DFT results

Crystal & Space group & System & Functional & Remark & Result \\
\hline
Hg3Pt2Sr & P6/mmm, #191 & [0001]–[11-20] shear strain: +1.12% & MS-B86bl & - & average DOS within approximately ±0.2 eV of the Fermi level 0.392 states/eV per atom; energy relative to the unstrained structure 0.339 meV/atom; shear stress 0.426 GPa \\
GaRh3 & Pm-3m, #221 & - & PBEsol & - & average DOS within approximately ±0.2 eV of the Fermi level 1.093 states/eV per atom; average Fermi velocity 2.907 10⁵ m/s; modulus of rigidity (Hill average) 60.86 GPa; E_VRH 168.7 GPa; C11 275.1 GPa; C12 230.8 GPa \\
Ag4BaSr & Immm, #71 & lattice parameters set to BaSrCu4 values & HISS & - & average DOS within approximately ±0.2 eV of the Fermi level 0.356 states/eV per atom \\
WMnNiAl & F-43m & - & HSE06 & - & average DOS within approximately ±0.2 eV of the Fermi level 0.628 states/eV per atom; average Fermi velocity 4.185 10⁵ m/s \\
Pt2Mo-type Ni2V & - & (010) in-plane biaxial strain of +1.6%, no out-of-plane cell relaxation & AM05 & - & average DOS within approximately ±0.2 eV of the Fermi level 0.912 states/eV per atom; average Fermi velocity 3.272 10⁵ m/s \\
anti-CdI2-type dititanium oxide & - & - & HSE06 & - & average DOS within approximately ±0.2 eV of the Fermi level 0.244 states/eV per atom; average Fermi velocity 5.405 10⁵ m/s \\
CN3Ru2Ta2 & Pmm2, #25 & - & SCAN & - & average DOS within approximately ±0.2 eV of the Fermi level 0.453 states/eV per atom \\
Cu2Se (copper(I) selenide) & C2/m, #12 & lattice parameters set to Cu2Te values & rVV10 & - & average DOS within approximately ±0.2 eV of the Fermi level 0.176 states/eV per atom \\
AlGaSc & P6_3/mmc, #194 & - & r2SCAN & - & average DOS within approximately ±0.2 eV of the Fermi level 0.672 states/eV per atom \\
CaInNi2Zn2 & P-3m1, #164 & - & r2SCAN & - & average DOS within approximately ±0.2 eV of the Fermi level 0.384 states/eV per atom \\
AlFeO3 & Amm2 & - & PBEsol & not the ground state & average DOS within approximately ±0.2 eV of the Fermi level 0.489 states/eV per atom; spin polarization near E_F -64.19 %; largest single-site spin moment (m_max) 2.769 μB \\
CuInPtSc & F-43m, #216 & - & HSE06 & - & average DOS within approximately ±0.2 eV of the Fermi level 0.404 states/eV per atom; average Fermi velocity 6.946 10⁵ m/s; modulus of rigidity (Hill average) 43.36 GPa; E_VRH 116.8 GPa; C11 154.0 GPa; C12 114.5 GPa \\
Mo4Nb2Ru & R3m, #160 & - & MS2 & - & average DOS within approximately ±0.2 eV of the Fermi level 0.697 states/eV per atom \\
IrScSi & P-62m, #189 & - & LDA & - & average DOS within approximately ±0.2 eV of the Fermi level 0.326 states/eV per atom \\
Ge2HfTa2Zr & I4mm, #107 & +1% strain applied along the [110] axis & HSE06 & - & average DOS within approximately ±0.2 eV of the Fermi level 0.333 states/eV per atom; energy relative to the unstrained structure 1.862 meV/atom; σ_uniaxial (tensile > 0) 3.218 GPa \\
NbVN & P4/nmm & - & r2SCAN+SOC & - & average DOS within approximately ±0.2 eV of the Fermi level 0.479 states/eV per atom \\
B6Hf2Si & P6/mmm, #191 & - & HSE06 & - & average DOS within approximately ±0.2 eV of the Fermi level 0.159 states/eV per atom; modulus of rigidity (Hill average) 170.8 GPa; E_VRH 398.5 GPa; C11 458.9 GPa; C12 131.0 GPa; C13 79.01 GPa \\
Mo3S4Se2 & Cm, #8 & lattice parameters set to Hf3S4Se2 values & r2SCAN & - & average DOS within approximately ±0.2 eV of the Fermi level 0.387 states/eV per atom; spin polarization near E_F 32.95 %; largest single-site spin moment (m_max) 1.178 μB \\
N5Nb4 & I4/m, #87 & biaxially strained by -1.6% in the (001) plane & LDA & - & average DOS within approximately ±0.2 eV of the Fermi level 0.203 states/eV per atom \\
Ru2PtPd & P4/mmm & - & PBEsol & - & average DOS within approximately ±0.2 eV of the Fermi level 1.500 states/eV per atom; average Fermi velocity 3.699 10⁵ m/s; modulus of rigidity (Hill average) 144.4 GPa; E_VRH 372.3 GPa; C11 453.6 GPa; C12 197.7 GPa \\
Cu5W & Cmmm, #65 & - & r2SCAN+SOC & - & average DOS within approximately ±0.2 eV of the Fermi level 0.633 states/eV per atom \\
VS (vanadium monosulfide) & P-6m2, #187 & lattice parameters set to TiS values & WC & - & average DOS within approximately ±0.2 eV of the Fermi level 0.943 states/eV per atom; average Fermi velocity 2.913 10⁵ m/s \\
Ag2ScSi2 & I4/mmm, #139 & - & PBEsol & - & average DOS within approximately ±0.2 eV of the Fermi level 0.267 states/eV per atom; modulus of rigidity (Hill average) 42.56 GPa; E_VRH 113.8 GPa; C11 147.8 GPa; C12 97.31 GPa; C13 92.08 GPa \\
Ag2Cu & P4/mmm, #123 & - & r2SCAN+SOC & - & average DOS within approximately ±0.2 eV of the Fermi level 0.280 states/eV per atom \\